DFT results

We ran RPBE//r²SCAN+rVV10 on the reaction O-WCl4* + AlEt3 → O-WEtCl3* + AlEt2Cl (ligand swap with a co-reactant; following O-H* + WCl5 → O-WCl4* + HCl; the grafted W is bonded to one O and one OH of the surface) on hydroxylated α-cristobalite SiO$_2$(101) with 4.9 single silanols per nm² (1.63 nm² cell) (remark: not checked against measurements) and found that its precursor-state adsorption energy before reaction (negative = bound) is 0.10 eV, its reaction energy after desorption of the gaseous product, relative to the separated reactants is -1.08 eV, its reaction energy from separated reactants to separated products, best site found is -0.82 eV, its reaction energy to the adsorbed product state, referenced to the separated reactants, before desorption is -0.67 eV and its E$_{des}$ (product) is -0.41 eV. We ran r²SCAN+rVV10 on the etch step I(g) → I (on its neighbour Ge), with the surface's Ge-Ge (the named bond) parted, and Ge-H formed (the first reaction of I• near the Ge-Ge dimer bond of (*Ge)2(*GeH)GeI) on H-terminated Ge(100)-(2×1), one H per dimer atom (1.28 nm² cell) (remark: not checked against measurements; the radical is already chemically bound; without the halogen atom's spin-orbit coupling) and found that its adsorption energy of the unreacted molecule (negative = exothermic) is -0.84 eV. When the etch step (*N)2(*NH)GeF + HCl(g) → (*N)2GeClF···*NH2 (HCl adding across the Ge-N back bond (to *NH); Ge in place of the reacting Si atom) on (0001) face of beta-Si$_3$N$_4$ carrying 6.0 NH$_2$ and 6.0 NH groups per square nanometer (1.50 nm² cell) is calculated with r²SCAN+rVV10 (remark: not checked against measurements; a proton is already shared or passed in the adsorbed state), the adsorption energy of the pre-reaction complex (negative if exothermic) is -1.10 eV. When the etch step F2(g) → F (on a further Si and its neighbour Si) + F (on the site's own Si), with the surface's Si-Si parted (the first reaction of F2 near the Si-Si chain bond of (*Si)(*SiH)SiF2; once the site has reacted with 1 HF) on hydrogen-terminated silicon (110) with one Si-H bond per top-layer atom (1.25 nm² cell) is calculated with HSE06-D3(BJ)//r²SCAN+rVV10 (remark: not checked against measurements; its electronic state is in doubt), the adsorption energy of the pre-reaction complex (negative if exothermic) is -0.05 eV.